Simulation summary

Q: What does r2SCAN with HSE06's opening give for amorphous SiO2/predominantly crystalline HfO2 with an oxide layer of 50% cerium and 50% magnesium (remark: a learned potential made the glass)?
A: The calculated band gap of the slab is 2.634 eV.

Task: estimate the r2SCAN+rVV10 with HSE06 band edges result for GaSb(110) on As2Se3(010).
Answer: valence band offset (GaSb relative to As2Se3) 1.17 eV and conduction band offset (GaSb relative to As2Se3) -0.18 eV